DFT results

CuFeI4 (#82) by HSE06 -> sizes of the largest moments within atomic spheres (Fe) 3.87 μB, sizes of the largest moments within atomic spheres (I) 0.11 μB
SrPaF6 (#225) by HSE06 -> sizes of the largest moments within atomic spheres (Pa) 0.79 μB
TlV2Cl6 (#12) by HSE06 -> sizes of the largest moments within atomic spheres (V) 2.42 μB
ZnMn4O8 (#166) by HSE06 -> sizes of the largest moments within atomic spheres (Mn) 4.17 μB
Li3Ni(CO3)(PO4) (#11) by HSE06 -> sizes of the largest moments within atomic spheres (Ni) 1.72 μB
Cs3NbCl7 (#127) by HSE06 -> sizes of the largest moments within atomic spheres (Nb) 0.63 μB
CaHf2TiN4 (#74) by HSE06 -> sizes of the largest moments within atomic spheres (Ti) 0.61 μB
Fe2CrTi3(PO4)6 (#1) by HSE06 -> sizes of the largest moments within atomic spheres (Fe) 3.56 μB, sizes of the largest moments within atomic spheres (Cr) 2.42 μB, sizes of the largest moments within atomic spheres (Ti) 0.67 μB